Simulation summary

| Crystal | Space group | System | Theory | Atomic volume [Å3/atom] |
|---|---|---|---|---|
| CdZnSSe | P3m1 | - | r²SCAN+D3(BJ) | 23.5 |
| Al2PSb | P-4m2 | -0.75% uniaxial strain along [001] | DFT-PBEsol | 24.4 |